When gaseous CoCl2(tmeda) (name: dichloro(tetramethylethylenediamine)cobalt) is calculated with binary-encounter-Bethe (BEB) theory on Hartree-Fock orbitals with an ωB97M-V threshold (remark: not checked against measurements; Hartree-Fock's electronic state may differ from DFT's), the k_ion (Maxwellian electrons, k_BT = 2 eV) is 5.9e-16 m³/s, the k_ion (Maxwellian electrons, k_BT = 3 eV) is 4.9e-15 m³/s, the k_ion (Maxwellian electrons, k_BT = 5 eV) is 3.3e-14 m³/s and the k_ion (Maxwellian electrons, k_BT = 10 eV) is 1.8e-13 m³/s.
When an O atom (bonded to 2 In and 1 Ga; 3.45 Å from the defect) at interstitial H (charge -1; as a hydroxyl; nearest metals Zn at 2.5 Å, In at 2.7 Å, In at 2.7 Å, In at 2.9 Å and Ga at 3.1 Å) in a-In–Ga–Zn–O with cation ratio In:Ga:Zn = 4:2:3 is calculated with r2SCAN (remark: not checked against measurements; a learned potential made the glass; it may ionize in a larger cell; metals trap two of the electrons, and in HSE06 such forms are almost never as stable as charge +1; without the cell's charged background, about 0.2 eV higher per unit of positive charge; with the core hole its sign may differ), the initial-state O 1s core-level shift (CLS) from the mean O binding energy in the defect-free film is -0.30 eV and the initial-state O 1s core-level binding energy shift relative to the same atom in the defect-free structure is -0.01 eV.
We ran r2SCAN+rVV10 on one H2O molecule in porous OSG low-k dielectric (SiCOH) with Si:CH3 = 3:2 (represented by Si27C18O45H54) (at one cell's bottleneck, centred 2.07 Å from the nearest atom of the undisturbed glass, closest contact H to O 1.98 Å, at the transition state) (remark: the glass is a bond-switching model) and found that its highest harmonic frequency of the guest (host atoms fixed) is 3800 cm⁻¹, its 2nd highest guest harmonic frequency in the frozen-host approximation is 3700 cm⁻¹, its 3rd highest guest harmonic frequency in the frozen-host approximation is 1610 cm⁻¹, its 4th largest harmonic wavenumber of the guest species with the host immobilized is 500 cm⁻¹, its 5th largest harmonic wavenumber of the guest species with the host immobilized is 440 cm⁻¹ and its 6th largest harmonic wavenumber of the guest species with the host immobilized is 350 cm⁻¹.
When an O atom (of a hydroxyl; neighbours Ga at 1.92 Å (which has 5 O), Zn at 1.98 Å (5 O); H at 0.983 Å; 0.98 Å from the defect) at interstitial H (charge -1; as a hydroxyl; nearest metals Ga at 2.4 Å, Ga at 2.4 Å, Zn at 2.6 Å, Zn at 3.1 Å and Zn at 3.1 Å) in amorphous InGaZnO4 is calculated with LAK on r2SCAN geometries (remark: such values missed their lab check; a learned potential made the glass; metals trap two of the electrons, and in HSE06 such forms are almost never as stable as charge +1; includes a lasting rearrangement of the glass), the ¹⁷O quadrupole coupling constant (C_Q) is -5.30 MHz and the EFG asymmetry parameter η is 0.46.